First-principles data

According to optPBE-vdW, brookite TiO2 in Pbca (+1.8% shear strain between [001] and [100]) has a mean electron effective mass of 1.36 m_e. As measured, unstrained TiO2 (anatase, I41/amd) has an electron mass of 1 m_e (single crystal).